Simulation summary

1. product complex of the gas-phase silylation W((CH3)3CN)2(N(CH3)2)2 + SiH4 → W((CH3)3CN)2(N(CH3)2)(SiH3) + HN(CH3)2, multiplicity = 1: ωB97X-D3(BJ) W-N distance (bond that the reaction breaks) 2.38 Å, W-N Mayer bond order (bond that the reaction breaks) 0.34, H-Si distance (bond that the reaction breaks) 2.79 Å, H-Si Mayer bond order (bond that the reaction breaks) 0.00, W-Si distance (bond that the reaction forms) 2.56 Å, W-Si Mayer bond order (bond that the reaction forms) 0.97